Calculated properties

Co₄Pt [Immm, orthorhombic] was studied in GAM, where its volume per atom equals 12.2 Å³/atom.
SnPb₂SSe₂ [P-3m1, trigonal] was studied in DFT (PBEsol), where its volume per atom equals 26.8 Å³/atom.